Calculated properties

formula	system	method	remark	result
a-Al2SiO5	reaction Al-O + H2O → Al-OH + H-O of one molecule with one Al-O bond, for one 1.87 Å bond chosen as representative, with 5 O around the Al under attack and 4 Al around the leaving O, at 84°, 123° and 138° to the bond	PBE0-D3(BJ) on r2SCAN+rVV10 geometries	the same calculation in r2SCAN+rVV10 missed its lab check on reaction energies; a learned potential made the glass; other bonds change too; the search is unsure in glasses with a metal	reaction energy ΔE referenced to the isolated molecule and the bare glass, negative if favorable 0.65 eV
(2×1)-reconstructed Ge(100) surface with each dimer atom capped by a single H	etch step F2(g) → F (on a further Ge) + F (on the site's own Ge), with none of the surface's bonds parted (the first reaction of F2 near the Ge-Ge back bond of (*Ge)2GeF2; once the site has reacted with 1 HF), 1.28 nm² slab model	rev-vdW-DF2//r2SCAN+rVV10	not checked against measurements	relative energy of the product (separated reactants = 0) -4.63 eV
reaction Al(CH3CH(CH2)CH3)(iPr-amd)* → Al(CH3CH(CH2)CH3)* + iPr-amd* on Al-terminated θ-CuAl2(001)	iPr-amd: N,N'-diisopropylacetamidinate	optB88-vdW//rev-vdW-DF2	this method puts whole depositions too far uphill	reaction energy for separately adsorbed reactants and products 0.32 eV
the reaction Ru(cyclo[C(C(CH3)2)CHCHC(CH3)CHCH])* → Ru* + cyclo[C(C(CH3)2)CHCHC(CH3)CHCH]* on Ru(10-11)	-	RPBE//rev-vdW-DF2	this method puts whole depositions too far uphill	reaction energy for separately adsorbed reactants and products -0.10 eV
Si(111) covered by 1 ML H (one per top Si atom)	etch step (*Si)3SiF + F2(g) → (*Si)2SiF2 + *SiF (F2 breaking the Si-Si back bond), A = 1.15 nm² per surface cell	r2SCAN+rVV10	not checked against measurements	energy of reaction, separated reactants to product -6.90 eV
N-transfer step from adsorbed CH3C(C)N to the Mo(321) surface, CH3C(C)N* → CH3CC* + N*	-	optB88-vdW//rev-vdW-DF2	not checked against measurements	reaction energy for separately adsorbed reactants and products -0.77 eV
the reaction CNH2* → CNH* + H* on Co/Si-terminated CoSi(100)	-	RPBE//rev-vdW-DF2	not checked against measurements	reaction energy for separately adsorbed reactants and products -0.20 eV
clean Ir(111)	reaction BuSH → C4H9S* + H* (by C-H scission; BuSH = butanethiol), slab cell with a surface area of 1.02 nm²	rev-vdW-DF2//r2SCAN+rVV10	not checked against measurements	reaction energy to the adsorbed products relative to the separated reactants (annealed surface) -1.63 eV
dissociation of adsorbed CH3N(CH2)CH2CH2N(CH3)CH3 into adsorbed CH3N(CH)CH2CH2N(CH3)CH3 and H on the Al/Ni-terminated NiAl(110) surface	-	rev-vdW-DF2	not checked against measurements	reaction energy for separately adsorbed reactants and products 0.18 eV
surface reaction SiF3CH3(ad) → CH3(ad) + SiF3(ad) on Si-terminated MoSi2(10-11) (hexagonal phase)	-	r2SCAN+rVV10//rev-vdW-DF2	not checked against measurements	reaction energy for separately adsorbed reactants and products -0.39 eV
amorphous Al2O3 surface bearing 7.2 OH groups per nm²	reaction [C2H3O2]* + MoO2Br2 → Br* + [C2H3O2]MoO2Br* at a full inhibitor layer of acetic acid (bound by AcOH + OH* → C2H3O2* + H2O; 5.4 per nm²), slab cell with a surface area of 1.11 nm²	optB88-vdW//r2SCAN+rVV10	not checked against measurements; a chelated product may be lower; includes a rearrangement of the surface; one patch of a glass that a learned potential made; other bonds change too; the reference layer relaxed to a lower form; the slab has a lower form	ΔE_r for forming the adsorbed products from the non-interacting reactants 0.24 eV
amorphous SiO2 surface bearing 4.1 OH groups per nm²	reaction O-H* + HfCl4 → O-HfCl3* + HCl at a full inhibitor layer of bis(dimethylamino)dimethylsilane (bound by SiMe2(NMe2)2 + H* → SiC4H12N* + C2H7N; 2.1 per nm²), less one molecule per cell,, slab cell with a surface area of 1.45 nm²	HSE06-D3(BJ)//r2SCAN+rVV10	not checked against measurements; one patch of a glass that a learned potential made; the reference layer relaxed to a lower form; the slab has a lower form	reaction energy including product desorption, relative to the separated reactants -0.57 eV
otherwise clean GaN(10-10)	reaction CH3* → CH2* + H* (decomposition of an adsorbed fragment; the group's H moves to a surface N atom that is three or more bonds from its site, and its C atom bonds to a surface Ga atom that is two bonds from its site) at two bonded surface atoms (Ga-CH3 and N-H), 1.32 nm² cell	rev-vdW-DF2//r2SCAN+rVV10	not checked against measurements	reaction energy 0.10 eV
CN* → C* + N* on Cu(111)	-	r2SCAN+rVV10//rev-vdW-DF2	not checked against measurements	reaction energy for separately adsorbed reactants and products 3.15 eV
hydroxylated β-Ga2O3(010) with 5.8 terminal and 5.8 bridging OH/nm²	reaction O-GaMe2* + O → O-GaMe(CH2)* + OH (hydrogen abstraction by a radical; following O-H* + GaMe3 → O-GaMe2* + CH4; the grafted Ga is bonded to one O and one OH of the surface), lateral cell area of 1.37 nm²	r2SCAN+rVV10	not checked against measurements; its electronic state is in doubt	reaction energy ΔE, separated reactants → adsorbed products (before desorption) -1.11 eV; desorption energy of the gaseous product 0.70 eV
surface reaction CHC* → C2* + H* on the Si-terminated IrSi(011) surface (axes b < a < c)	-	r2SCAN+rVV10//rev-vdW-DF2	not checked against measurements	reaction energy for separately adsorbed reactants and products 0.88 eV